DFT results

r²SCAN gives a neutral vacancy on the O sublattice in Ba2ZrRuO6 (Fm-3m, No. 225) (30-atom host supercell) a density of states within about 0.4 eV of the Fermi energy of 0.210 states/eV per atom, a spin polarisation in the vicinity of the Fermi level of -96.72 %, a net μ_spin per cell of 6 μB and a largest on-site spin moment of 1.538 μB. r²SCAN gives Ni substituting for Cu (site 4 of 5) in CoCu7 (P2/m) (1 in 28) a length of lattice vector a of 4.383 Å, a length of lattice vector b of 2.519 Å, a c of 8.393 Å, an average bond length at the dopant site (12 nearest neighbors) of 2.517 Å and a relative change in volume per atom of -0.493 %. HSE06 predicts that a neutral W interstitial in NbW3S6Se2 (P-6m2) (36-atom cell, from the pure elements) (remark: doubtful: it includes the strain energy of another functional's geometry) has a formation energy E_f of 2.0 eV. LAK predicts that the (101) surface of Rb2PdI6 (I4/m, No. 87) (t_film = 12.7 Å) has a theoretical Eg^dir of 0.702 eV.